BaSr4N2Se2 [C2/m] by DFT (r2SCAN) => E_form -1.3 eV/atom
hR24-WB3 by DFT (LDA) => E_form -0.3 eV/atom
antiperovskite AlSc3C [Pm-3m] by PET-MAD-S 1.6 (machine-learned potential) => E_form -0.7 eV/atom
Rb2CaMgAs2 [P-4m2] by DFT-PBEsol => E_form -0.7 eV/atom